DFT results

When orthorhombic Cs₂PdS₂ (Immm, #71) is calculated with HSE12s, the theoretical E_g is 2.4 eV. When the rhombohedral ordered Sn₀.₂Ge₀.₈S₀.₂Se₀.₈(11-20) surface (R3m, #160) (d_slab = 3.9 Å) is calculated with HLE16, the electron affinity (EA) is 4.4 eV. When monoclinic ScBi₂Se₄Cl (C2/m, #12) is calculated with DFT (r2SCAN) (remark: doubtful: it includes the strain energy of another functional's geometry), the formation energy is -1.0 eV/atom. When the cubic double perovskite Cs₂KInCl₆(110) surface (d_slab = 11.5 Å) is calculated with hybrid DFT (HSE06), the ionisation energy is 7.6 eV. We ran DFT (r2SCAN) on a neutral Co antisite on the Ni site (14-fold site) in trigonal Co₅Ni₂Ge₄ (P3m1, #156) (calculated in a cell of 33 atoms) and found that its mean outward relaxation of the nearest neighbours around the defect is -0.002 angstrom and its largest displacement of a host atom is 0.047 angstrom. We ran DFT-PBEsol on a (11-20) film of BaYZn2Ge2 (about 8 Å thick (on the ordered crystal's own axes), with Hg for the outermost Zn) and found that its work function Φ is 3.8 eV. When a neutral B interstitial in AgAl5 (P3m1) (48-atom cell, Al-rich) is calculated with MS1 (remark: doubtful: it includes the strain energy of another functional's geometry), the ΔE_f is 1.0 eV. When triclinic ordered ZnS₀.₂Te₀.₁Se₀.₇ (P1, #1) (two dopants in close proximity) is calculated with DD-RSH-CAM+SOC, the theoretical largest energy gap near the Fermi level is 2.534 eV and the theoretical electronic gap between occupied and empty levels is 2.534 eV. When monoclinic Cs₂Ag₂CrTe₄ (C2/m, #12) is calculated with SevenNet-0 (machine-learned potential), the bulk modulus B_0 is 21 GPa. When RuIr3Si2 (Pmc21) is calculated with r2SCAN+rVV10, the N(E) within ~0.4 eV of E_F is 0.480 states/eV per atom. When a free-standing 2D crystal of TaSe₂ is calculated with HSEsol, the theoretical electronic gap between occupied and empty levels is 0.000 eV. We ran MACE-MPA-0 (machine-learned potential) on a substitutional Se impurity at the I site (5-fold site) in orthorhombic CsCaI₃ (Cmcm, #63) (1 of 18 replaced) and found that its substitution energy is 1.1 eV. When monoclinic Sr₂MgGa₂As₄ (C2/m, #12) is calculated with AM05, the N(E) within ~0.4 eV of E_F is 0.162 states/eV per atom. When Ru substituting for Co in Ti2Co6B (Fm-3m) (1 in 24) is calculated with DFT-PBEsol, the substitution energy is 0.2 eV. When the trigonal Ti₂AgAl₃(11-20) surface (P3m1, #156) (d_slab = 5.8 Å) is calculated with DFT (r2SCAN), the mean NN distance is 2.658 angstrom, the extent of the slab's atomic coordinates along the surface normal is 4.196 angstrom and the shortest interatomic distance d_min is 2.638 angstrom. We ran hybrid DFT (HSE06) on tetragonal CuGa₃As₂Se₂ (P-4m2, #115) and found that its theoretical largest energy gap near the Fermi level is 1.004 eV and its theoretical electronic gap between occupied and empty levels is 1.004 eV. When Rb2AuCl (R-3m) is calculated with PET-MAD-S 1.6 (machine-learned potential), the elastic tensor component C44 is 11.97 GPa, the ν (Hill average) is 0.267, the polycrystalline longitudinal sound velocity is 2.290 km s⁻¹, the polycrystalline shear wave velocity is 1.292 km s⁻¹ and the θ_D from elastic constants is 126.6 K. When the (11-20) surface of WMo3Ru4 (P-6m2) (4.1 Å film) is calculated with DFT-PBEsol, the N(E) within ~0.2 eV of E_F is 1.295 states/eV per atom. We ran hybrid DFT (HSE06) on the tetragonal Mg₂TiAu₃(110) surface (P4/mmm, #123) (d_slab = 6.7 Å) (remark: doubtful) and found that its net magnetic moment μ is 0.2 Bohr magnetons per atom. We ran DFT (LDA) on the tetragonal Sc₄CNO₂(100) surface (I4/mmm, #139) (d_slab = 11.2 Å) and found that its work function Φ is 2.8 eV. When the (110) surface of In3Ga2Sn2 (C2/m) (9.1 Å film) is calculated with LDA (VWN), the N(E) within ~0.2 eV of E_F is 0.418 states/eV per atom. We ran DFT (r2SCAN) on a neutral Bi vacancy in Rh2AsBi (P21/c) (32-atom cell) and found that its N(E) within ~0.4 eV of E_F is 0.521 states/eV per atom. We ran SevenNet-0 (machine-learned potential) on trigonal Pt₃Cu₂ (P-3m1, #164) and found that its formation energy is -0.1 eV/atom. We ran PBE0 on a neutral Rb vacancy (site 1 of 2) in Rb4Zn2PbSn (Amm2) (32-atom cell) and found that its theoretical largest energy gap near the Fermi level is 0.573 eV and its maximum local spin moment is 0.069 μ_B. When monoclinic HfTa₄Nb₂C₇ (C2/m, #12) is calculated with DFT (LDA), the N(E) within ~0.4 eV of E_F is 0.314 states/eV per atom. We ran hybrid DFT (HSE06) on a neutral Zn antisite on the Sn site in monoclinic ZnSnSi₂O₇ (C2/c, #15) (calculated in a cell of 44 atoms) and found that its theoretical largest energy gap near the Fermi level is 3.907 eV, its theoretical electronic gap between occupied and empty levels is 0.626 eV, its cell spin magnetic moment is 2 μ_B and its maximum local spin moment is 0.344 μ_B. We ran DFT (r2SCAN) on S substituting for P (next to 1 Al and 3 Ga) in Ga7AlN6P2 (P3m1) (1 in 8) and found that its N(E) within ~0.4 eV of E_F is 0.061 states/eV per atom. We ran HISS on the orthorhombic Li₃NbO₄(010) surface (Pmn2₁, #31) (d_slab = 11.2 Å) and found that its electron affinity (EA) is 0.8 eV. We ran DFT-PBEsol on orthorhombic ordered BaSi₀.₅Ge₁.₅ (Imm2, #44) and found that its N(E) within ~0.4 eV of E_F is 0.486 states/eV per atom. When Au substituting for Pd in PdAl2 (Pnma) (1 in 8) is calculated with DFT-PBEsol, the N(E) within ~0.4 eV of E_F is 0.248 states/eV per atom. We ran DFT-PBEsol on a substitutional O impurity at the N site (next to 5 Ti and 1 Zr) in tetragonal ordered Zr₀.₂Ti₀.₈N (I4/m, #87) (1 of 15 replaced) and found that its substitution energy is -1.6 eV. We ran vdW-DF on a substitutional Bi impurity at the Se site (next to 1 Cd, 2 Hg and 1 Zn) in monoclinic Cd₂HgZn₃Se₆ (Cm, #8) (1 of 18 replaced) (remark: doubtful: it includes the strain energy of another functional's geometry) and found that its substitution energy is 2.2 eV.